Calculated properties

[PET-OMat-S (machine-learned potential)] Au6AgSn8 (0001) surface in R-3, 12.5 Å film: surface formation energy = 0.23 J/m2
[PET-MAD-S 1.6 (machine-learned potential)] FrLi2As in Pmmn, (010) surface, 17.6 Å film: surface formation energy = 0.39 J/m2